Calculated properties

We ran DFT-r2SCAN on the (311) surface of VRh3 (Pm-3m) (5.7 Å film) and found that its ⟨dNN⟩ is 2.436 Å, its slab thickness between the outermost nuclei is 4.488 Å and its shortest interatomic distance d_min is 2.332 Å.
When a slab cut parallel to the (0001) plane of Hf2Se (thickness of about 12 Å, with substitution of the outermost Hf by Ti) is calculated with DFT-PBEsol, the magnetic moment is 0.3 μB/atom.